{"compound": "Li5(B2H7)2(BH4)3", "space_group": "P2_1/c, #14", "method": "DFT (r2SCAN)", "enthalpy of formation [eV per atom]": -0.29}
{"compound": "Th3Mo2Os5", "space_group": "P4/mmm", "method": "DFT (r2SCAN)", "enthalpy of formation [eV per atom]": 0.14}